Calculations on the reaction Si-H + H2O → Si-OH + H2 of one molecule with one Si-H bond in hydrogenated amorphous silicon carbide (SiC:H) with 42% H (modelled as Si40C44H60) (at one 1.48 Å bond picked as typical, with the attacked Si bonded to H at 1.48, C at 1.92, C at 1.93 and C at 2.03 Å, and the leaving H to 1 Si) with r²SCAN+rVV10 (remark: the glass is a bond-switching model) yield a calculated electronic gap of the cell at k = 0 before the gas molecule enters of 3.07 eV, a calculated Γ–Γ gap of the periodic cell at the reactant-complex geometry of 3.11 eV, a calculated E_LUMO − E_HOMO at Γ for the TS cell of 3.00 eV and a calculated Eg(Γ) of the product cell of 3.07 eV.
With PBE0-D3(BJ) on r²SCAN+rVV10 geometries, we obtain for the reaction Si-N + HF → Si-F + H-N of one molecule with one Si-N bond in Hf₂Si₂O₅N₂ glass (at one 1.71 Å bond picked for a low transition state, with the attacked Si bonded to 1 O and 3 N, and the leaving N to 1 Si and 2 Hf at angles of 122° and 130° to the bond) (remark: a learned potential made the glass) a calculated electronic gap of the cell at k = 0 before the gas molecule enters of 4.85 eV.
With r²SCAN+rVV10, we obtain for the reaction Si-O + HF → Si-F + H-O of one molecule with one Si-O bond in amorphous SiOCN with 11 at.% H (Si₄₀O₄₀N₁₈C₁₀H₁₄ model) (local environment of one typical 1.63 Å bond: 2 O, 1 N and 1 C around the attacked Si, 2 Si around the departing O, with a 126° bond angle at the latter) (remark: the glass is a bond-switching model; the attacked bond doesn't fully break) a calculated E_LUMO − E_HOMO at Γ for the TS cell of 4.73 eV and a calculated Eg(Γ) of the product cell of 4.49 eV.
With PBE0-D3(BJ) on r²SCAN+rVV10 geometries, we obtain for the reaction Si-CH3 + CH3OH → Si-OCH3 + CH4 of one molecule with one Si-CH3 bond in OSG (SiCOH) with two methyl groups per three Si atoms (modeled as Si₂₇C₁₈O₄₅H₅₄) (a single typical 1.85 Å bond between the attacked Si (bound to 3 O, 1 C) and the leaving C (bound to 3 H, 1 Si, angles to the bond 111°, 111°, 111°)) (remark: the glass is a bond-switching model) a calculated electronic gap of the cell at k = 0 before the gas molecule enters of 7.97 eV, a calculated Γ–Γ gap of the periodic cell at the reactant-complex geometry of 7.23 eV, a calculated E_LUMO − E_HOMO at Γ for the TS cell of 6.68 eV and a calculated Eg(Γ) of the product cell of 7.79 eV.
With PBE0-D3(BJ) on r²SCAN+rVV10 geometries, we obtain for the reaction P-O + H2 → P-H + H-O of one molecule with one P-O bond in amorphous Si₂₈B₆P₄O₇₅ (BPSG, 3 B : 2 P : 14 Si) (for cleavage of one typical 1.57 Å bond between the P under attack (bound to 4 O) and the departing O (bound to 1 P and 1 Si, bond angle 128°)) (remark: the glass is a bond-switching model) a calculated electronic gap of the cell at k = 0 before the gas molecule enters of 7.73 eV, a calculated Γ–Γ gap of the periodic cell at the reactant-complex geometry of 7.77 eV and a calculated Eg(Γ) of the product cell of 7.61 eV.
Calculations on the reaction Si-H + HF → Si-F + H2 of one molecule with one Si-H bond in silicon-rich amorphous SiN:H network in which H makes up 13% of the atoms (Si₅₂N₅₆H₁₆ cell) (at one 1.47 Å Si–H bond selected for a low transition-state energy, attacked Si coordinated by 1 H and 3 N, leaving H by 1 Si) with PBE0-D3(BJ) on r²SCAN+rVV10 geometries (remark: the glass is a bond-switching model; the highest of 2 saddles; the H passes by way of another atom) yield a calculated E_LUMO − E_HOMO at Γ for the TS cell of 4.12 eV.
With PBE0-D3(BJ) on r²SCAN+rVV10 geometries, we obtain for the reaction Ti-O + NH3 → Ti-NH2 + H-O of one molecule with one Ti-O bond in TiO₂ glass (bond selected as typical, Ti–O distance 2.02 Å, first shell of 6 O for the attacked Ti and 3 Ti for the leaving O, Ti–O–Ti angles involving the bond 109°, 129°) (remark: a learned potential made the glass) a calculated electronic gap of the cell at k = 0 before the gas molecule enters of 4.96 eV and a calculated Γ–Γ gap of the periodic cell at the reactant-complex geometry of 4.87 eV.
With PBE0-D3(BJ) on r²SCAN+rVV10 geometries, we obtain for the reaction Si-O + HBr → Si-Br + H-O of one molecule with one Si-O bond in OSG (SiCOH) with a Si-CH₂-Si to Si-O-Si ratio of 1:3 (Si₃₂C₁₆O₄₈H₃₂ cell) (attack on Si bonded to 3 O and 1 C, cleaving one 1.64 Å bond to O that bridges 2 Si at 135°, site chosen for low TS energy) (remark: the glass is a bond-switching model) a calculated electronic gap of the cell at k = 0 before the gas molecule enters of 7.01 eV, a calculated Γ–Γ gap of the periodic cell at the reactant-complex geometry of 7.02 eV, a calculated E_LUMO − E_HOMO at Γ for the TS cell of 6.71 eV and a calculated Eg(Γ) of the product cell of 7.02 eV.
Calculations on the reaction Si-O + HF → Si-F + H-O of one molecule with one Si-O bond in amorphous silicon oxycarbide with 9% C and no H (modelled as Si42C10O64) (at one 1.6 Å bond picked as typical, with the attacked Si bonded to 3 O and 1 C, and the leaving O to 2 Si at an angle of 131° to the bond) with PBE0-D3(BJ) on r²SCAN+rVV10 geometries (remark: the glass is a bond-switching model) yield a calculated electronic gap of the cell at k = 0 before the gas molecule enters of 6.71 eV and a calculated Γ–Γ gap of the periodic cell at the reactant-complex geometry of 6.71 eV.
With PBE0-D3(BJ) on r²SCAN+rVV10 geometries, we obtain for the reaction In-O + H2O → In-OH + H-O of one molecule with one In-O bond in InGaZnO₄ glass (at one 2.13 Å bond chosen for a low-lying TS, where the attacked In has 5 O neighbors and the leaving O has 1 Ga and 2 In, at 94° and 120° to the bond) (remark: a learned potential made the glass; the attacked bond doesn't fully break) a calculated E_LUMO − E_HOMO at Γ for the TS cell of 3.37 eV and a calculated Eg(Γ) of the product cell of 3.39 eV.
With PBE0-D3(BJ) on r²SCAN+rVV10 geometries, we obtain for the reaction Hf-O + CH3OH → Hf-OCH3 + H-O of one molecule with one Hf-O bond in HfO₂ glass (attack at the Hf of one HfO7 unit, on a typical 2.17 Å bond whose leaving O is shared by 4 Hf at 101°, 106° and 130° to it) (remark: a learned potential made the glass) a calculated electronic gap of the cell at k = 0 before the gas molecule enters of 6.33 eV and a calculated Γ–Γ gap of the periodic cell at the reactant-complex geometry of 6.25 eV.
Calculations on the reaction Si-O + H2O → Si-OH + H-O of one molecule with one Si-O bond in HfSiO₄ glass (a single typical 1.62 Å bond between the attacked Si (bound to 4 O) and the leaving O (bound to 2 Si, bond angle 133°)) with PBE0-D3(BJ) on r²SCAN+rVV10 geometries (remark: a learned potential made the glass) yield a calculated electronic gap of the cell at k = 0 before the gas molecule enters of 6.57 eV, a calculated Γ–Γ gap of the periodic cell at the reactant-complex geometry of 6.04 eV, a calculated E_LUMO − E_HOMO at Γ for the TS cell of 6.41 eV and a calculated Eg(Γ) of the product cell of 6.55 eV.
With PBE0-D3(BJ) on r²SCAN+rVV10 geometries, we obtain for the reaction Si-N + H2S → Si-SH + H-N of one molecule with one Si-N bond in Si₃N₄ glass (a single typical 1.65 Å bond between the attacked Si (bound to 4 N) and the leaving N (bound to 2 Si, bond angle 129°)) (remark: a learned potential made the glass; the highest of 2 saddles; the attacked bond doesn't fully break; the search may have missed a lower form) a calculated E_LUMO − E_HOMO at Γ for the TS cell of 4.66 eV.
With PBE0-D3(BJ) on r²SCAN+rVV10 geometries, we obtain for the reaction Si-O + HCl → Si-Cl + H-O of one molecule with one Si-O bond in amorphous SiO₂ with one OH group per six Si atoms (Si₃₆O₇₅H₆ model) (a single typical 1.64 Å bond between the attacked Si (bound to 4 O) and the leaving O (bound to 2 Si, bond angle 132°)) (remark: the glass is a bond-switching model; the highest of 2 saddles) a calculated E_LUMO − E_HOMO at Γ for the TS cell of 6.96 eV.
Calculations on the reaction Si-H + HF → Si-F + H2 of one molecule with one Si-H bond in a-SiN:H with 20 at.% H (Si₄₄N₆₂H₂₆ model) (one bond (r = 1.48 Å) selected for low ETS, attacked Si with r(Si–H) = 1.48 Å and r(Si–N) = 1.71/1.76/1.79 Å, leaving H CN = 1 (Si)) with PBE0-D3(BJ) on r²SCAN+rVV10 geometries (remark: the glass is a bond-switching model) yield a calculated electronic gap of the cell at k = 0 before the gas molecule enters of 5.73 eV, a calculated Γ–Γ gap of the periodic cell at the reactant-complex geometry of 5.93 eV and a calculated Eg(Γ) of the product cell of 5.72 eV.
Calculations on the reaction Si-C + HF → Si-F + H-C of one molecule with one Si-C bond in amorphous SiBCN with 8 at.% H (Si₂₈B₂₄N₅₄C₈H₁₀ model) (a single typical 1.96 Å bond between the attacked Si (bound to 3 N, 1 C) and the leaving C (bound to 1 B, 3 Si, angles to the bond 80°, 108°, 134°)) with PBE0-D3(BJ) on r²SCAN+rVV10 geometries (remark: the glass is a bond-switching model; this glass's gap and easiest reactions may be those of defects; the molecule splits at another bond first) yield a calculated Eg(Γ) of the product cell of 3.87 eV.
Calculations on the reaction Si-O + HF → Si-F + H-O of one molecule with one Si-O bond in amorphous Al2SiO5 (at one 1.57 Å bond picked for a low transition state, with the attacked Si bonded to 4 O, and the leaving O to 1 Si and 1 Al at an angle of 121° to the bond) with PBE0-D3(BJ) on r²SCAN+rVV10 geometries (remark: a learned potential made the glass) yield a calculated electronic gap of the cell at k = 0 before the gas molecule enters of 6.62 eV and a calculated Γ–Γ gap of the periodic cell at the reactant-complex geometry of 6.63 eV.
With PBE0-D3(BJ) on r²SCAN+rVV10 geometries, we obtain for the reaction Si-CH3 + H2O → Si-OH + CH4 of one molecule with one Si-CH3 bond in hydrogenated amorphous silicon carbonitride (SiCN:H) with 39% H (modelled as Si36N22C28H54) (at one 1.86 Å bond picked as typical, with the attacked Si bonded to 2 N and 2 C, and the leaving C to 3 H and 1 Si at angles of 110°, 110° and 113° to the bond) (remark: the glass is a bond-switching model) a calculated electronic gap of the cell at k = 0 before the gas molecule enters of 5.67 eV, a calculated Γ–Γ gap of the periodic cell at the reactant-complex geometry of 5.68 eV, a calculated E_LUMO − E_HOMO at Γ for the TS cell of 5.73 eV and a calculated Eg(Γ) of the product cell of 5.67 eV.
Calculations on the reaction Si-Si + H2O → Si-OH + H-Si of one molecule with one Si-Si bond in amorphous hydrogenated silicon with 10 at.% hydrogen content (simulated as H₁₂Si₁₀₈) (at a 2.37 Å bond chosen as representative, where the Si under attack is bound to 4 Si and the departing Si to 4 Si, the latter's back bonds at 90°, 96° and 116° to the bond) with r²SCAN+rVV10 (remark: a learned potential made the glass; the highest of 2 saddles; a higher saddle may lie on the way) yield a calculated E_LUMO − E_HOMO at Γ for the TS cell of 0.73 eV.
With PBE0-D3(BJ) on r²SCAN+rVV10 geometries, we obtain for the reaction Zr-O + H2O → Zr-OH + H-O of one molecule with one Zr-O bond in Zr₂Al₂O₇ glass (bond selected as typical, Zr–O distance 2.06 Å, first shell of 8 O for the attacked Zr and 3 Zr for the leaving O, Zr–O–Zr angles involving the bond 111°, 121°) (remark: a learned potential made the glass) a calculated electronic gap of the cell at k = 0 before the gas molecule enters of 5.81 eV and a calculated Γ–Γ gap of the periodic cell at the reactant-complex geometry of 5.75 eV.
Calculations on the reaction Si-N + NH3 → Si-NH2 + H-N of one molecule with one Si-N bond in Si₄O₅N₂ glass (one typical site, r(Si–N) = 1.71 Å, CN of attacked Si = 1 O + 3 N, CN of leaving N = 3 Si, θ(Si–N–Si) = 113°, 119° from the reacting bond) with PBE0-D3(BJ) on r²SCAN+rVV10 geometries (remark: a learned potential made the glass; the attacked bond doesn't fully break) yield a calculated E_LUMO − E_HOMO at Γ for the TS cell of 5.95 eV and a calculated Eg(Γ) of the product cell of 5.63 eV.
Calculations on the reaction Si-O + H2O → Si-OH + H-O of one molecule with one Si-O bond in ZrSiO₄ glass (one typical bond, r(Si–O) = 1.67 Å, CN(attacked Si) = 4 O, CN(leaving O) = 1 Si + 2 Zr, θ at O = 126°, 129° relative to the bond) with PBE0-D3(BJ) on r²SCAN+rVV10 geometries (remark: a learned potential made the glass) yield a calculated electronic gap of the cell at k = 0 before the gas molecule enters of 6.26 eV and a calculated Γ–Γ gap of the periodic cell at the reactant-complex geometry of 6.37 eV.
With PBE0-D3(BJ) on r²SCAN+rVV10 geometries, we obtain for the reaction Si-O + H2O → Si-OH + H-O of one molecule with one Si-O bond in Na₂Si₂O₅ glass (single representative site, bond length 1.58 Å, nearest neighbors 4 O for the attacked Si and 1 Si and 3 Na for the leaving O, whose other bonds lie at 92°, 108° and 132° to the breaking bond) (remark: a learned potential made the glass) a calculated electronic gap of the cell at k = 0 before the gas molecule enters of 6.20 eV and a calculated Γ–Γ gap of the periodic cell at the reactant-complex geometry of 6.23 eV.
Calculations on the reaction Si-N + HBr → Si-Br + H-N of one molecule with one Si-N bond in amorphous Si2N2O (at one 1.73 Å bond picked for a low transition state, with the attacked Si bonded to 1 O and 3 N, and the leaving N to 3 Si at angles of 93° and 156° to the bond) with PBE0-D3(BJ) on r²SCAN+rVV10 geometries (remark: a learned potential made the glass; the attacked bond doesn't fully break) yield a calculated Eg(Γ) of the product cell of 5.06 eV.
With PBE0-D3(BJ) on r²SCAN+rVV10 geometries, we obtain for the reaction Si-O + HBr → Si-Br + H-O of one molecule with one Si-O bond in Si₂₂C₂₂O₃₃H₆₆ model of organosilicate glass (SiCOH) with a methyl-to-silicon ratio of 1 (attack on Si bonded to 3 O and 1 C, cleaving one typical 1.63 Å bond to O that bridges 2 Si at 130°) (remark: the glass is a bond-switching model) a calculated electronic gap of the cell at k = 0 before the gas molecule enters of 7.65 eV, a calculated Γ–Γ gap of the periodic cell at the reactant-complex geometry of 7.64 eV, a calculated E_LUMO − E_HOMO at Γ for the TS cell of 6.90 eV and a calculated Eg(Γ) of the product cell of 7.64 eV.
With r²SCAN+rVV10, we obtain for the reaction Si-O + HF → Si-F + H-O of one molecule with one Si-O bond in densified amorphous SiO₂ network (a single typical 1.63 Å bond between the attacked Si (bound to 4 O) and the leaving O (bound to 2 Si, bond angle 148°)) (remark: the glass is a bond-switching model) a calculated electronic gap of the cell at k = 0 before the gas molecule enters of 6.20 eV, a calculated Γ–Γ gap of the periodic cell at the reactant-complex geometry of 6.17 eV, a calculated E_LUMO − E_HOMO at Γ for the TS cell of 6.11 eV and a calculated Eg(Γ) of the product cell of 6.07 eV.
Calculations on the reaction Si-Si + HF → Si-F + H-Si of one molecule with one Si-Si bond in x = 1.5 composition of a-SiOₓ modeled by Si₄₄O₆₆ (for one 2.32 Å bond taken as typical, between an attacked Si with 3 O and 1 Si nearest neighbours and a leaving Si with 2 O and 2 Si at 97°, 109° and 130° to the bond) with PBE0-D3(BJ) on r²SCAN+rVV10 geometries (remark: the glass is a bond-switching model; the highest of 2 saddles; leaves out any barrier to the bond's final parting; a higher saddle may lie on the way) yield a calculated E_LUMO − E_HOMO at Γ for the TS cell of 4.16 eV.
With PBE0-D3(BJ) on r²SCAN+rVV10 geometries, we obtain for the reaction In-O + HF → In-F + H-O of one molecule with one In-O bond in amorphous In2O3 (at one 2.3 Å bond picked as typical, with the attacked In bonded to 7 O, and the leaving O to 4 In at angles of 99°, 107° and 121° to the bond) (remark: a learned potential made the glass) a calculated electronic gap of the cell at k = 0 before the gas molecule enters of 2.91 eV.
Calculations on the reaction Sc-O + H2O → Sc-OH + H-O of one molecule with one Sc-O bond in Sc₂O₃ glass (attack at the Sc of one ScO6 unit, on a typical 2.14 Å bond whose leaving O is shared by 4 Sc at 97°, 98° and 118° to it) with PBE0-D3(BJ) on r²SCAN+rVV10 geometries (remark: a learned potential made the glass) yield a calculated electronic gap of the cell at k = 0 before the gas molecule enters of 5.94 eV and a calculated Γ–Γ gap of the periodic cell at the reactant-complex geometry of 5.64 eV.
Calculations on the reaction Ti-O + H2O → Ti-OH + H-O of one molecule with one Ti-O bond in TiSi₂O₆ glass (scission of one typical 1.81 Å bond, first shell of attacked Ti: 4 O, of departing O: 1 Si + 1 Ti, O-centered angle involving this bond 155°) with PBE0-D3(BJ) on r²SCAN+rVV10 geometries (remark: a learned potential made the glass) yield a calculated electronic gap of the cell at k = 0 before the gas molecule enters of 5.93 eV and a calculated Γ–Γ gap of the periodic cell at the reactant-complex geometry of 5.63 eV.
Calculations on the reaction Si-H + H2O → Si-OH + H2 of one molecule with one Si-H bond in hydrogenated amorphous silicon carbonitride (a-SiCN:H, 21 at.% H, Si₄₆N₃₂C₂₆H₂₈ cell) (scission of one typical 1.48 Å bond, first shell of attacked Si: 1 H + 1 N + 2 C, of departing H: 1 Si) with PBE0-D3(BJ) on r²SCAN+rVV10 geometries (remark: the glass is a bond-switching model; this glass's gap and easiest reactions may be those of defects) yield a calculated electronic gap of the cell at k = 0 before the gas molecule enters of 4.65 eV, a calculated Γ–Γ gap of the periodic cell at the reactant-complex geometry of 4.65 eV, a calculated E_LUMO − E_HOMO at Γ for the TS cell of 4.66 eV and a calculated Eg(Γ) of the product cell of 4.64 eV.
Calculations on the reaction Si-F + HF → Si-F + HF of one molecule with one Si-F bond in amorphous Si₃₆F₈O₆₈ representing fluorosilicate glass (SiOF) with 7 at.% F (single site chosen for low product energy, bond length: 1.59 Å, attacked Si coordination: 1 F + 3 O, leaving F coordination: 1 Si) with PBE0-D3(BJ) on r²SCAN+rVV10 geometries (remark: the glass is a bond-switching model) yield a calculated electronic gap of the cell at k = 0 before the gas molecule enters of 8.47 eV, a calculated Γ–Γ gap of the periodic cell at the reactant-complex geometry of 8.47 eV, a calculated E_LUMO − E_HOMO at Γ for the TS cell of 8.43 eV and a calculated Eg(Γ) of the product cell of 8.47 eV.